When an ordered monolayer of the thiol C7H8S (R-SH → RS* + ½ H2, R = benzyl) on clean Mo(110) (molecular coverage 4.77 nm⁻², 2 per periodic cell) is calculated with optB88-vdW on rev-vdW-DF2 geometries (remark: not checked against measurements; noisy by about 0.05 eV), the bare-substrate work function is 4.84 eV.

We ran r2SCAN+rVV10 on rev-vdW-DF2 geometries on an ordered monolayer of the thiol C2H6S (R-SH → RS* + ½ H2, R = ethyl) on bare Al(111) (3.63 molecules per nm², 1 per cell) (remark: not checked against measurements) and found that its bare-substrate work function is 4.17 eV.